DFT results

Crystal & Space group & Case & Theory & Remark & Result \\
\hline
Ca1 Te2 Zn1 & No. 162 & - & r2SCAN+SOC & doubtful: the cell and its end members may not have kept one structure & energy of mixing from CaTe and ZnTe in the P63/mmc structure 85.55 meV/atom \\
C1 La2 Se1 & No. 194 & - & PET-OMAD-S (machine-learned potential) & - & bulk modulus 81 GPa \\
BaCa2S3 & Immm & - & PET-OMat-S (machine-learned potential) & - & lowest optical phonon at the zone centre (negative if imaginary) 85.82 cm⁻¹ \\
paramontroseite vanadium dioxide & - & biaxial ε$_{∥}$ = +2%, (001) plane & PBEsol+U & - & net magnetic moment 0.3 μB per atom \\
C1 Li1 Lu1 O6 Si1 & No. 146 & - & r2SCAN+D3(BJ)-ATM & - & volume 11 Å³ per atom \\
Al3 Ru2 & No. 139 & - & DFT (PBEsol) & without LO-TO splitting & highest zone-center phonon frequency 409 cm⁻¹ \\
Ca2 Pt3 Si1 & No. 166 & - & DFT (PBEsol) & without LO-TO splitting & highest zone-center phonon frequency 280 cm⁻¹ \\
In2Al2N3As & Pmm2 & - & HSE03 & - & calculated band gap 0.0 eV \\
La2 O5 Sr3 Te1 & No. 123 & - & HSE06 hybrid DFT & - & calculated smallest direct gap 1.728 eV; median energy of the optical transitions 7.045 eV \\
Au1 Ga1 La1 Zn2 & No. 107 & - & r2SCAN meta-GGA & - & formation energy -0.6 eV per atom \\
NaLiSn2I6 & R3 & - & HSE06 hybrid DFT & - & elastic Debye temperature 97.43 K \\
As3 Cs1 Mg1 Zn3 & No. 25 & - & r2SCAN0 & - & calculated smallest direct gap 1.981 eV \\